First-principles data

## LuScAl2O6 (P21/m)
HSE06, of the electrons alone, at long wavelengths results
birefringence δ: 0.035
optical refractive index: 1.941

## ThHf2O6 (C2/c, #15)
HSE06, of the electrons alone, at long wavelengths results
birefringence δ: 0.069
optical refractive index: 1.999

## LaTaO4 (P2/c)
r2SCAN, of the electrons alone, at long wavelengths results
birefringence δ: 0.117
optical refractive index: 2.084

## Y2MgZrO6 (P2_1/c, #14)
HSE06, of the electrons alone, at long wavelengths results
birefringence δ: 0.052
optical refractive index: 1.966

## GdTaO4 (P2_1/c, #14)
HSE06, on the structure from r2SCAN, of the electrons alone, at long wavelengths results
birefringence δ: 0.047
optical refractive index: 2.096

## ScAlO3 (R3c, #161)
r2SCAN, of the electrons alone, at long wavelengths results
birefringence δ: 0.058
optical refractive index: 1.976